Q: What does DFT-HSE06 give for W on Mg's site in MgAl2O4 spinel (Fd-3m) (with the pure elements as reservoirs) (remark: a hybrid suits this metal reservoir poorly; not checked against measurements)?
A: The formation energy with Fermi level at valence band top (charge 0) is 8.88 eV and the formation energy with Fermi level at valence band top (charge -2) is 21.74 eV.

Q: What does r2SCAN with HSE06 band edges give for Ti-site Mg in rhombohedral TiBaO₃ (R3m, no. 160) (under the most favourable growth conditions for the dopant, Δμ_Mg = -4.85 eV and Δμ_Ti = -8.9 eV relative to the elemental phases) (remark: not checked against measurements)?
A: The formation energy with Fermi level at valence band top (charge 0) is 2.40 eV, the formation energy with Fermi level at valence band top (charge -2) is 3.65 eV and the formation energy with Fermi level in mid gap is -0.31 eV.

Task: estimate the r2SCAN+rVV10 with HSE06 band edges result for interstitial Ag in cristobalite-like GeSe2 (I-42d) (with chemical potentials relative to the elements of 0 eV for Ag) (remark: a lower state may be missing; not checked against measurements).
Answer: formation energy with Fermi level at valence band top (charge +1) -0.95 eV, formation energy with Fermi level at valence band top (charge -1) 2.64 eV, formation energy with Fermi level at valence band top (charge -2) 5.02 eV and formation energy with Fermi level in mid gap 0.23 eV

Q: What does r2SCAN with HSE06 band edges give for interstitial Pd in zinc-blende AlP (F-43m) (in the growth that favours it most, with chemical potentials relative to the elements of -0.74 eV for Pd) (remark: a lower state may be missing; the defect may not keep this charge in a larger cell; an unsure finite-size correction; not checked against measurements)?
A: The formation energy with Fermi level at valence band top (charge +3) is 1.93 eV.

Task: estimate the DFT-HSE06 result for interstitial F in Ta₃N₅ (Cmcm, no. 63) (using elemental reference phases for the atomic chemical potentials) (remark: a lower state may be missing; the guest may have taken a host atom's site; an unsure finite-size correction; not checked against measurements).
Answer: formation energy with Fermi level at valence band top (charge +5) -6.45 eV

Task: estimate the r2SCAN+rVV10 with HSE06 band edges result for Ga-site Cd in zincblende GaSb (F4̄3m, no. 216) (under the most favourable growth conditions for the dopant, Δμ_Cd = -0.16 eV and Δμ_Ga = -0.42 eV relative to the elemental phases) (remark: an unsure finite-size correction; not checked against measurements).
Answer: formation energy with Fermi level at valence band top (charge -1) 0.71 eV and formation energy with Fermi level in mid gap 0.27 eV

Task: estimate the r2SCAN with HSE06 band edges result for interstitial P in hexagonal MoSi₂ (under the most favourable growth conditions for the dopant, Δμ_P = -0.27 eV relative to the elemental phase) (remark: an unsure finite-size correction; a lower state may be missing; not checked against measurements).
Answer: formation energy with Fermi level at valence band top (charge +3) 7.21 eV, formation energy with Fermi level at valence band top (charge +2) 7.43 eV, formation energy with Fermi level at valence band top (charge +1) 7.22 eV and formation energy with Fermi level at valence band top (charge 0) 7.58 eV

Task: estimate the DFT-HSE06 result for interstitial As in galena (PbS) (Fm3̄m, no. 225) (using elemental reference phases for the atomic chemical potentials) (remark: a lower state may be missing; the guest may have taken a host atom's site; not checked against measurements).
Answer: formation energy with Fermi level at valence band top (charge +3) 1.69 eV

Q: What does r2SCAN with HSE06 band edges give for In-site Nb in Al₃InAs₄ (P4̄3m, no. 215) (ordered alloy, at the chemical-potential limit that minimizes the defect formation energy, μ_Nb = -0.8 eV and μ_In = 0 eV referenced to the elements) (remark: not checked against measurements)?
A: The formation energy with Fermi level at valence band top (charge +2) is 1.46 eV, the formation energy with Fermi level at valence band top (charge +1) is 1.72 eV, the formation energy with Fermi level at valence band top (charge 0) is 2.42 eV, the formation energy with Fermi level at valence band top (charge -1) is 4.58 eV, the formation energy with Fermi level at valence band top (charge -2) is 7.22 eV and the formation energy with Fermi level in mid gap is 2.42 eV.

Task: estimate the r2SCAN with HSE06 band edges result for Zn-site Li in ZnMgO₂ (Pmc2₁, no. 26) (ordered alloy, at the chemical-potential limit that minimizes the defect formation energy, μ_Li = -2.48 eV and μ_Zn = -2.18 eV referenced to the elements) (remark: the host itself is unstable; the chemical potentials are unsure; not checked against measurements).
Answer: formation energy with Fermi level at valence band top (charge +1) 2.01 eV, formation energy with Fermi level at valence band top (charge -1) 2.88 eV and formation energy with Fermi level in mid gap 0.94 eV

Q: What does r2SCAN with HSE06 band edges + a hydrogenic model with r2SCAN's band mass give for Sn on Al's site in Ga7AlAs8 (F-43m) (an ordered alloy, in the growth that favours it most, with chemical potentials relative to the elements of 0 eV for Sn and -1.1 eV for Al) (remark: not checked against measurements)?
A: The formation energy with Fermi level at valence band top (charge 0) is 0.97 eV.

Task: estimate the r2SCAN with HSE06 band edges result for O-site B in Aurivillius-phase Ta₂Bi₂SrO₉ (Cmc2₁, no. 36) (8b site, 1-fold coordinated by Ta, average neighbour distance 1.89 Å, at the chemical potentials giving the lowest formation energy, μ_B = -3.26 eV and μ_O = -2.25 eV referenced to the elements) (remark: a lower state may be missing; not checked against measurements).
Answer: formation energy with Fermi level at valence band top (charge -3) 17.76 eV

Q: What does r2SCAN+rVV10 with HSE06 band edges + a hydrogenic model with r2SCAN's band mass give for H on Se's site in rhombohedral Bi2Se3 (R-3m) (on the 6c site with 3 Bi neighbours at a mean 2.85 Å, in the growth that favours it most, with chemical potentials relative to the elements of -0.71 eV for H and -0.73 eV for Se) (remark: not checked against measurements)?
A: The formation energy with Fermi level at valence band top (charge 0) is 2.24 eV.

Q: What does DFT-HSE06 give for W-site Ir in WO₃ (P2₁/c, no. 14) (using elemental reference phases for the atomic chemical potentials) (remark: a hybrid suits this metal reservoir poorly; not checked against measurements)?
A: The formation energy with Fermi level at valence band top (charge -1) is 9.21 eV and the formation energy with Fermi level at valence band top (charge -3) is 13.67 eV.

Q: What does r2SCAN with HSE06 band edges give for interstitial Ta in Si₂CN₄ (Aea2, no. 41) (with Δμ_Ta = -3.38 eV relative to the elemental phase) (remark: a lower state may be missing; the host itself is unstable; the chemical potentials are unsure; an unsure finite-size correction; not checked against measurements)?
A: The formation energy with Fermi level at valence band top (charge +4) is 1.19 eV, the formation energy with Fermi level at valence band top (charge +3) is 1.22 eV, the formation energy with Fermi level at valence band top (charge +2) is 1.73 eV, the formation energy with Fermi level at valence band top (charge -3) is 18.99 eV and the formation energy with Fermi level at valence band top (charge -4) is 25.10 eV.

Q: What does r2SCAN with HSE06 band edges give for Al-site Ru in luzonite AlGa₃As₄ (ordered alloy, at the chemical-potential limit that minimizes the defect formation energy, μ_Ru = -0.6 eV and μ_Al = -0.88 eV referenced to the elements) (remark: not checked against measurements)?
A: The formation energy with Fermi level at valence band top (charge +2) is 2.08 eV, the formation energy with Fermi level at valence band top (charge +1) is 1.50 eV, the formation energy with Fermi level at valence band top (charge 0) is 2.33 eV, the formation energy with Fermi level at valence band top (charge -1) is 3.58 eV, the formation energy with Fermi level at valence band top (charge -2) is 5.17 eV and the formation energy with Fermi level in mid gap is 2.33 eV.

Q: What does r2SCAN+rVV10 with HSE06 band edges give for Sr on Mo's site in 2H-MoTe2 (P63/mmc) (in the growth that favours it most, with chemical potentials relative to the elements of -4.04 eV for Sr and -0.92 eV for Mo) (remark: not checked against measurements)?
A: The formation energy with Fermi level at valence band top (charge -1) is 5.34 eV, the formation energy with Fermi level at valence band top (charge -2) is 6.16 eV and the formation energy with Fermi level in mid gap is 4.75 eV.